First-principles data

* Pb2O3 (Cmcm): r²SCAN + spin-orbit coupling (remark: The undoped crystal's own electrons and holes change the coefficient by 10 μV/K or more up to 10¹⁸ per cm³ at 900 K, and the second set's often at heavier doping and lower temperature too. Those values hang on the gap, and on giving electrons and holes the same relaxation time. r2SCAN usually makes a gap too narrow. HSE06 gives these bands a gap of 1.86 eV) intrinsic Seebeck coefficient along the a axis at 600 K -483 μV K⁻¹, intrinsic Seebeck coefficient along the b axis at 600 K -942 μV K⁻¹
* Sn3TeSeS (P21/m): r²SCAN + spin-orbit coupling (remark: The undoped crystal's own electrons and holes change the coefficient by 10 μV/K or more up to 10¹⁹ per cm³ at 600 K and up to 10¹⁹ at 900 K, and the second set's often at heavier doping and lower temperature too. Those values, of which some even have their sign reversed, hang on the gap, and on giving electrons and holes the same relaxation time. r2SCAN usually makes a gap too narrow. HSE06 gives these bands a gap of 0.54 eV) undoped Seebeck coefficient along the best-conducting direction at 900 K 1 μV K⁻¹
* Zr3Al4C6 (R-3m): r²SCAN + spin-orbit coupling (remark: The undoped crystal's own electrons and holes change the coefficient by 10 μV/K or more up to 10²¹ per cm³ at 300 K, up to 10²¹ at 600 K and up to 10²¹ at 900 K, and the second set's often at heavier doping and lower temperature too. Those values hang on the overlap, and on giving electrons and holes the same relaxation time. r2SCAN can close a real gap. HSE06 gives these bands no gap) intrinsic Seebeck coefficient along the a axis at 600 K 4 μV K⁻¹, thermopower S (undoped, c direction, 600 K) 1 μV K⁻¹, thermopower S (undoped, c direction, 900 K) 9 μV K⁻¹
* Bi2Ge3Se6 (#160): r²SCAN + spin-orbit coupling (remark: The undoped crystal's own electrons and holes change the coefficient by 10 μV/K or more up to 10²⁰ per cm³ at 300 K, up to 10²¹ at 600 K and up to 10²¹ at 900 K, and the second set's often at heavier doping and lower temperature too. Those values, of which some even have their sign reversed, hang on the overlap, and on giving electrons and holes the same relaxation time. r2SCAN can close a real gap. HSE06 gives these bands no gap) intrinsic Seebeck coefficient along the a axis at 300 K -2 μV K⁻¹, intrinsic Seebeck coefficient along the a axis at 600 K -8 μV K⁻¹, thermopower S (undoped, c direction, 300 K) -1 μV K⁻¹, thermopower S (undoped, c direction, 600 K) -1 μV K⁻¹, thermopower S (undoped, c direction, 900 K) 5 μV K⁻¹
* Rh2Se3 (#60): r²SCAN + spin-orbit coupling (remark: The undoped crystal's own electrons and holes change the coefficient by 10 μV/K or more up to 10²⁰ per cm³ at 300 K, up to 10²⁰ at 600 K and up to 10²¹ at 900 K, and the second set's often at heavier doping and lower temperature too. Those values, of which some even have their sign reversed, hang on the overlap, and on giving electrons and holes the same relaxation time. r2SCAN can close a real gap) intrinsic Seebeck coefficient along the b axis at 600 K -9 μV K⁻¹
* Sr5Si2N6 (#15): r²SCAN + spin-orbit coupling undoped Seebeck coefficient along the best-conducting direction at 900 K -442 μV K⁻¹, intrinsic Seebeck coefficient along the second most conductive axis at 900 K -953 μV K⁻¹, thermoelectric power of the undoped crystal along its least conducting principal axis at 900 K -752 μV K⁻¹
* Al3Ru4B2 (#123): r²SCAN + spin-orbit coupling (remark: The undoped crystal's own electrons and holes change the coefficient by 10 μV/K or more up to 10²¹ per cm³ at 300 K, up to 10²¹ at 600 K and up to 10²¹ at 900 K, and the second set's often at heavier doping and lower temperature too. Those values hang on the overlap, and on giving electrons and holes the same relaxation time. r2SCAN can close a real gap. HSE06 gives these bands no gap) intrinsic Seebeck coefficient along the a axis at 300 K -1 μV K⁻¹, intrinsic Seebeck coefficient along the a axis at 600 K 6 μV K⁻¹, intrinsic Seebeck coefficient along the a axis at 900 K 12 μV K⁻¹
* Cu2O (#11): HSE06 + spin-orbit coupling thermoelectric power of the undoped crystal at 300 K -380 μV K⁻¹, thermoelectric power of the undoped crystal at 600 K -215 μV K⁻¹, thermoelectric power of the undoped crystal at 900 K -158 μV K⁻¹
* GaGeS (#166): r²SCAN + spin-orbit coupling (remark: The undoped crystal's own electrons and holes change the coefficient by 10 μV/K or more up to 10¹⁸ per cm³ at 600 K and up to 10¹⁹ at 900 K, and the second set's often at heavier doping and lower temperature too. Those values, of which some even have their sign reversed, hang on the gap, and on giving electrons and holes the same relaxation time. r2SCAN usually makes a gap too narrow. HSE06 gives these bands a gap of 0.67 eV) intrinsic Seebeck coefficient along the a axis at 600 K 9 μV K⁻¹
* ScCuCaTe3 (#11): HSE06 + spin-orbit coupling undoped Seebeck coefficient along the best-conducting direction at 300 K 62 μV K⁻¹, intrinsic Seebeck coefficient along the second most conductive axis at 300 K -367 μV K⁻¹
* Ag3CsS2 (#12): HSE06 + spin-orbit coupling undoped Seebeck coefficient along the best-conducting direction at 900 K -14 μV K⁻¹
* SrYCuTe3 (Cmcm): r²SCAN + spin-orbit coupling (remark: The undoped crystal's own electrons and holes change the coefficient by 10 μV/K or more up to 10¹⁹ per cm³ at 900 K, and the second set's often at heavier doping and lower temperature too. Those values hang on the gap, and on giving electrons and holes the same relaxation time. r2SCAN usually makes a gap too narrow. HSE06 gives these bands a gap of 0.97 eV) thermoelectric power of the undoped crystal at 300 K 114 μV K⁻¹
* Ru5Nb3B2 (#127): r²SCAN + spin-orbit coupling (remark: The undoped crystal's own electrons and holes change the coefficient by 10 μV/K or more up to 10²¹ per cm³ at 300 K, up to 10²¹ at 600 K and up to 10²¹ at 900 K, and the second set's often at heavier doping and lower temperature too. Those values hang on the overlap, and on giving electrons and holes the same relaxation time. r2SCAN can close a real gap) thermopower S (undoped, c direction, 300 K) -1 μV K⁻¹
* 2H-GaAgO2: r²SCAN + spin-orbit coupling (remark: The undoped crystal's own electrons and holes change the coefficient by 10 μV/K or more up to 10¹⁸ per cm³ at 900 K, and the second set's often at heavier doping and lower temperature too. Those values hang on the gap, and on giving electrons and holes the same relaxation time. r2SCAN usually makes a gap too narrow. HSE06 gives these bands a gap of 2.05 eV) intrinsic Seebeck coefficient along the a axis at 600 K -420 μV K⁻¹, thermopower S (undoped, c direction, 600 K) -708 μV K⁻¹
* Ge2SiS6 (#72): r²SCAN + spin-orbit coupling intrinsic Seebeck coefficient along the b axis at 900 K 151 μV K⁻¹
* SnBi2Se4 (#166): r²SCAN + spin-orbit coupling (remark: The undoped crystal's own electrons and holes change the coefficient by 10 μV/K or more up to 10¹⁹ per cm³ at 300 K, up to 10²⁰ at 600 K and up to 10²⁰ at 900 K, and the second set's often at heavier doping and lower temperature too. Those values hang on the gap, and on giving electrons and holes the same relaxation time. r2SCAN usually makes a gap too narrow. HSE06 gives these bands a gap of 0.20 eV) intrinsic Seebeck coefficient along the a axis at 600 K -9 μV K⁻¹, intrinsic Seebeck coefficient along the a axis at 900 K 0 μV K⁻¹
* ordered Ba0.5Ca0.5Te2 (#125): r²SCAN + spin-orbit coupling (remark: The undoped crystal's own electrons and holes change the coefficient by 10 μV/K or more up to 10¹⁹ per cm³ at 600 K and up to 10¹⁹ at 900 K, and the second set's often at heavier doping and lower temperature too. Those values, of which some even have their sign reversed, hang on the gap, and on giving electrons and holes the same relaxation time. r2SCAN usually makes a gap too narrow. HSE06 gives these bands a gap of 0.80 eV) intrinsic Seebeck coefficient along the a axis at 300 K 17 μV K⁻¹
* Ti2CS MAX phase: r²SCAN + spin-orbit coupling (remark: The undoped crystal's own electrons and holes change the coefficient by 10 μV/K or more up to 10²¹ per cm³ at 300 K, up to 10²¹ at 600 K and up to 10²¹ at 900 K, and the second set's often at heavier doping and lower temperature too. Those values hang on the overlap, and on giving electrons and holes the same relaxation time. r2SCAN can close a real gap) intrinsic Seebeck coefficient along the a axis at 300 K -19 μV K⁻¹, intrinsic Seebeck coefficient along the a axis at 600 K -23 μV K⁻¹, thermopower S (undoped, c direction, 300 K) -27 μV K⁻¹, thermopower S (undoped, c direction, 600 K) -41 μV K⁻¹, thermopower S (undoped, c direction, 900 K) -48 μV K⁻¹
* ordered Sr1.25Ca0.75Si (#6): HSE06 + spin-orbit coupling intrinsic Seebeck coefficient along the second most conductive axis at 900 K 26 μV K⁻¹
* RhAgS2 (#11): HSE06 + spin-orbit coupling thermoelectric power of the undoped crystal at 900 K -683 μV K⁻¹
* Al2BiSe4 (#126): HSE06 + spin-orbit coupling intrinsic Seebeck coefficient along the a axis at 900 K -45 μV K⁻¹, thermopower S (undoped, c direction, 900 K) 334 μV K⁻¹
* ordered In0.25Al0.75Te (#186): HSE06 + spin-orbit coupling intrinsic Seebeck coefficient along the a axis at 600 K -663 μV K⁻¹, intrinsic Seebeck coefficient along the a axis at 900 K -470 μV K⁻¹
* TlK (#194): r²SCAN + spin-orbit coupling (remark: The undoped crystal's own electrons and holes change the coefficient by 10 μV/K or more up to 10²⁰ per cm³ at 300 K, up to 10²⁰ at 600 K and up to 10²⁰ at 900 K, and the second set's often at heavier doping and lower temperature too. Those values, of which some even have their sign reversed, hang on the overlap, and on giving electrons and holes the same relaxation time. r2SCAN can close a real gap) thermopower S (undoped, c direction, 600 K) 17 μV K⁻¹
* Rh8Sr3B6 (#69): r²SCAN + spin-orbit coupling (remark: The undoped crystal's own electrons and holes change the coefficient by 10 μV/K or more up to 10²¹ per cm³ at 300 K, up to 10²¹ at 600 K and up to 10²¹ at 900 K, and the second set's often at heavier doping and lower temperature too. Those values, of which some even have their sign reversed, hang on the overlap, and on giving electrons and holes the same relaxation time. r2SCAN can close a real gap) thermoelectric power of the undoped crystal at 300 K 3 μV K⁻¹, thermoelectric power of the undoped crystal at 600 K 3 μV K⁻¹, thermoelectric power of the undoped crystal at 900 K 3 μV K⁻¹